We ran DFT-r2SCAN on potassium tribromide (KBr3) in Pnma, orthorhombic and found that its magnetic moment is 0.00 μB per atom.